Computed values

Formula, System, Method, Remark, Result
H/Si(110) (H-capped everywhere but the reacting site), "band of the As-H stretch of AsH2 bonded to Ge (one mode per cell) at the reacting site after the step AsH3(g) → AsH2* + H* (at two bonded surface atoms (bare Ge and bare Ge)), cell area 1.3 nm²", DFT (PBEsol), not checked against measurements; the product may have lower forms, "integrated IR absorption intensity per cell, polarised along the surface normal 0.1 km/mol"
amorphous In-Ga-Zn oxide (In:Ga:Zn = 1:4:1), "O atom (bonded to 1 Ga and 2 Zn; 3.63 Å from the defect) at an O vacancy holding two H (charge 0; as two H on metals; the missing O was bonded to 1 In, 1 Ga and 1 Zn; nearest metals Zn at 2.1 Å, Ga at 2.2 Å, In at 2.6 Å, Ga at 2.8 Å and Zn at 3.1 Å)", r2SCAN meta-GGA, not checked against measurements; a learned potential made the glass; with the core hole its sign may differ, "initial-state oxygen 1s core-electron binding energy minus its mean value in the film without defects -0.39 eV; initial-state contribution to the O 1s binding energy shift, referenced to the same atom with no defect present -0.01 eV"